PET-MAD-S 1.6 (machine-learned potential) run on FrCsAgTlCl6 (space group F-43m) finished: longitudinal speed of sound in a polycrystal = 3.371 km/s, transverse speed of sound in a polycrystal = 1.780 km/s, elastic Debye temperature = 191.5 K
HSE06 run on BaLaAuO4 (space group I4mm) finished: volume = 16 Å³ per atom
PBEsol run on Li3SbS3Te (space group R3m) finished: elastic Debye temperature = 144.9 K
PBEsol run on Ba4Br3I2P (space group Cm, no. 8) finished: mean electron effective mass = 0.53 electron masses
PET-OMat-S (machine-learned potential) run on AsCuNa2S4 (space group I-42m, no. 121) finished: volume = 23 Å³ per atom
r2SCAN run on BaCo2Sb2 (space group I4/mmm, no. 139) (remark: without LO-TO splitting) finished: highest zone-center phonon frequency = 226 cm⁻¹
r2SCAN run on Cu2O (space group Pn-3m), +1.5% uniaxial strain along [111] finished: lowest optical phonon at the zone centre (negative if imaginary) = 71.24 cm⁻¹
r2SCAN run on Ti3RuCd2 (space group P4/mmm) finished: spin polarisation near the Fermi level = -2.63 %, largest spin moment on one atom = 0.975 μB
PBEsol run on PdSiZr (space group Pnma, no. 62) finished: bulk modulus = 177 GPa
mBEEF run on FePdNi4 (space group F-43m) finished: volume = 12 Å³ per atom
r²SCAN+SOC run on AuV5 (space group Cmmm, no. 65) finished: volume = 14 Å³ per atom
mBEEF run on L12 CrPd3 (space group Pm-3m), +4.5% shear strain between [110] and [001] (remark: not the ground state) finished: net magnetic moment = 0.8 μB per atom